Computed values

With r²SCAN with spin–orbit coupling, we obtain for positive charge carriers (holes) in orthorhombic Cd₂HgSeS₂ [Cmc2₁, orthorhombic] (remark: The undoped crystal's own electrons and holes change the coefficient by 10 μV/K or more up to 10¹⁸ per cm³ at 900 K, and the second set's often at heavier doping and lower temperature too. Those values hang on the gap, and on giving electrons and holes the same relaxation time. r2SCAN usually makes a gap too narrow. HSE06 gives these bands a gap of 1.34 eV) a thermopower at 900 K for a doping level of 1e+18 cm⁻³ of 425 uV/K, a thermopower at 900 K for a doping level of 1e+19 cm⁻³ of 511 uV/K, a thermopower at 900 K for a doping level of 1e+20 cm⁻³ of 320 uV/K and a thermopower at 900 K for a doping level of 1e+21 cm⁻³ of 145 uV/K. With r²SCAN with spin–orbit coupling, we obtain for n-type conduction in tetragonal ordered Cu₃Ta₀.₅Nb₀.₅S₄ [P-4m2, tetragonal] a thermopower at 900 K for a doping level of 1e+18 cm⁻³ of -735 uV/K, a thermopower at 900 K for a doping level of 1e+19 cm⁻³ of -537 uV/K, a thermopower at 900 K for a doping level of 1e+20 cm⁻³ of -340 uV/K and a thermopower at 900 K for a doping level of 1e+21 cm⁻³ of -147 uV/K. Calculations on positive charge carriers (holes) in rhombohedral Ti₇Ca₂O₁₆ [R-3, rhombohedral] with r²SCAN with spin–orbit coupling yield a thermopower at 900 K for a doping level of 1e+18 cm⁻³ of 812 uV/K, a thermopower at 900 K for a doping level of 1e+19 cm⁻³ of 614 uV/K, a thermopower at 900 K for a doping level of 1e+20 cm⁻³ of 416 uV/K and a thermopower at 900 K for a doping level of 1e+21 cm⁻³ of 222 uV/K. With HSE06 with spin–orbit coupling, we obtain for positive charge carriers (holes) in cubic HfSrO₃ a thermopower at 900 K for a doping level of 1e+18 cm⁻³ of 856 uV/K, a thermopower at 900 K for a doping level of 1e+19 cm⁻³ of 658 uV/K, a thermopower at 900 K for a doping level of 1e+20 cm⁻³ of 460 uV/K and a thermopower at 900 K for a doping level of 1e+21 cm⁻³ of 264 uV/K.